DFT results

When the gas-phase reaction Sb(NMe2)3 + H2O → Sb(NMe2)2(OH) + HNMe2 is calculated with CCSD(T)//PBE0-D3(BJ) (remark: not checked against measurements; the barrier from the reactants' complex may be much higher), the one-step enthalpic barrier at 298 K, measured from the isolated reactants is 23.6 kJ/mol.